When the transition state for diffusion of N into the stepped Rh(211) surface (the most weakly bound atom of an adsorbed layer of 9.9 N atoms/nm² (7 per cell), with the others left on the surface, between its most stable site up to 2.15 Å deep and that 2.15 to 4.3 Å deep) is calculated with rev-vdW-DF2 (remark: a whole plane shifted sideways, so it may depend on the slab's size), the lower transverse-mode frequency of nitrogen in the rigid-lattice approximation is 659 cm-1 and the wavenumber ν̃ of the higher of two localised N modes across the path in a static lattice is 724 cm-1.

When an additional N atom in a-Ru72B28 (in one cell, at the most stable site, with nearby atoms Ru 1.95, Ru 1.99, Ru 1.99, Ru 2.02, Ru 2.15 Å away) is calculated with DFT-r2SCAN (remark: a most stable site has a host atom moved to another place, and a lower one may have been missed; a learned potential made the glass), the N vib. freq. (lowest of 3, fixed host) is 456 cm-1, the N vibrational frequency (host atoms fixed, middle of three modes) is 538 cm-1 and the N vibrational frequency (frozen host, highest of three modes) is 665 cm-1.